Q: What does optB88-vdW give for a neutral Se vacancy (site 4 of 5) in Sn3Ge2Se10 (P-1, #2) (30-atom cell, from the pure elements) (remark: doubtful: it includes the strain energy of another functional's geometry)?
A: The E_form is 0.71 eV.

Q: What does GGA-PBEsol give for a neutral In vacancy (site 2 of 6) in In6PAs4Sb (P3m1, #156) (36-atom cell, from the pure elements) (remark: doubtful)?
A: The E_form is 3.78 eV.

Q: What does AM05 give for a neutral Ag vacancy (site 2 of 3) in AlAg5 (Cmmm, #65) (36-atom cell, Ag-rich) (remark: doubtful: it includes the strain energy of another functional's geometry)?
A: The E_form is 1.20 eV.

Task: estimate the GGA-PBEsol result for a neutral S vacancy in Cu2Cs2SSe (Amm2, #38) (36-atom cell, from the pure elements).
Answer: E_form 3.51 eV

Q: What does r²SCAN give for a neutral Se vacancy (site 2 of 3) in Cd5HgSe3Te3 (P3m1) (36-atom cell, from the pure elements)?
A: The E_form is 3.17 eV.

Task: estimate the rVV10 result for a neutral Mo vacancy in Cu2MoSe4 (I-42m) (35-atom cell, from the pure elements).
Answer: E_form 3.21 eV

Q: What does GGA-PBEsol give for a neutral Y vacancy in ZnYAsO (R-3m, #166) (32-atom cell, from the pure elements)?
A: The E_form is 6.42 eV.

Task: estimate the GGA-PBEsol result for neutral interstitial F in IrLaSbO6 (P312, #149) (27-atom cell, from the pure elements).
Answer: E_form -1.40 eV

Task: estimate the r²SCAN result for a neutral As antisite on the Al site (site 1 of 3) in Al3Ga4P4As3 (Imm2, #44) (28-atom cell, from the pure elements).
Answer: E_form 3.08 eV

Q: What does HSE give for a neutral Sr-on-Au antisite in Sr2Au (I4/mcm) (24-atom cell, Au-rich) (remark: doubtful: it includes the strain energy of another functional's geometry)?
A: The E_form is 3.63 eV.

Task: estimate the HSE result for neutral interstitial C in Mo8Nb (I4/mmm, #139) (27-atom cell, Nb-rich) (remark: doubtful: it includes the strain energy of another functional's geometry).
Answer: E_form 0.89 eV

Q: What does vdW-DF2 give for a neutral O vacancy (site 3 of 3) in double perovskite IrLa2NaO6 (40-atom cell, from the pure elements) (remark: doubtful: it includes the strain energy of another functional's geometry)?
A: The E_form is 3.91 eV.

Task: estimate the GGA-PBEsol result for a neutral Ga interstitial in InGa2As3 (P-4m2) (24-atom cell, from the pure elements).
Answer: E_form 2.17 eV

Q: What does HSE give for a neutral Sb antisite on the Br site in Ca3SbBr3 (Pm-3m, #221) (28-atom cell, from the pure elements) (remark: doubtful: it includes the strain energy of another functional's geometry)?
A: The E_form is 4.45 eV.

Q: What does PET-OMAD-S (machine-learned potential) give for neutral interstitial Te in Al2AgTe4 (P-42m, #111) (28-atom cell, from the pure elements)?
A: The E_form is 0.64 eV.

Q: What does DFT-LDA give for a neutral Te antisite on the Zn site in Zn3CdS3Te (R3m, #160) (32-atom cell, from the pure elements) (remark: doubtful: it includes the strain energy of another functional's geometry)?
A: The E_form is 2.87 eV.

Q: What does PET-MAD-S 1.6 (machine-learned potential) give for a neutral In vacancy (site 2 of 3) in In6Pd (P4/mmm, #123) (28-atom cell, Pd-rich)?
A: The E_form is 0.12 eV.

Task: estimate the vdW-DF3-opt1 result for a neutral Ti antisite on the Ta site (site 2 of 3) in TiTa2C3 (Pmmm, #47) (48-atom cell, from the pure elements) (remark: doubtful: it includes the strain energy of another functional's geometry).
Answer: E_form -0.52 eV

Q: What does DFT-LDA give for a neutral Zr vacancy (site 3 of 4) in In2Zr9Sc (P4/mmm, #123) (24-atom cell, from the pure elements) (remark: doubtful: it includes the strain energy of another functional's geometry)?
A: The E_form is 2.17 eV.

Task: estimate the OFR2 result for a neutral Mg vacancy in NiPdScMg (F-43m, #216) (32-atom cell, from the pure elements) (remark: doubtful: it includes the strain energy of another functional's geometry).
Answer: E_form 2.33 eV

Task: estimate the rVV10 result for a neutral Li antisite on the Mn site in Mn2ZrLiSe6 (P-3m1, #164) (30-atom cell, from the pure elements).
Answer: E_form -0.61 eV

Task: estimate the r²SCAN result for neutral interstitial Pd in Bi2Pd5 (P-1, #2) (28-atom cell, Bi-rich).
Answer: E_form 1.14 eV

Q: What does DFT-LDA give for a neutral Ge vacancy (7-fold site) in GaNa5Ge2 (P2_1/m, #11) (32-atom cell, from the pure elements) (remark: doubtful: it includes the strain energy of another functional's geometry)?
A: The E_form is 1.30 eV.

Task: estimate the LAK result for a neutral Pt vacancy in PtIr3 (P4/mmm, #123) (48-atom cell, Ir-rich) (remark: doubtful: it includes the strain energy of another functional's geometry).
Answer: E_form 0.69 eV